Calculated properties

## monoclinic potassium tellurite (space group No. 9)
DFT-PBEsol results
average distance from the O site to its first coordination shell: 1.893 Å

## Bi4As2Se3O (space group Cm)
DFT (r2SCAN) results
average distance from the O site to its first coordination shell: 2.080 Å

## VO4 (space group C2/c)
r2SCAN+D3(BJ) results
average distance from the O site to its first coordination shell: 1.432 Å